Simulation summary

[r2SCAN on r2SCAN+rVV10 geometries] Y2O3(111) (bixbyite, clean surface), surface Y atom (bonded to 5 O, and to O of the adsorbate; 1.0 Å below the adsorbate-free surface's top heavy atom) beside intact adsorbed MoO2Cl2, coverage 0.52 per nm² (remark: partly dissociated, with a bond stretched by over 18%; at best metastable, as a reacted form is lower): atoms-in-molecules (AIM) charge on Y in the ground state = 2.18 e, Bader charge of Y with the core hole (hole charge included) = 2.50 e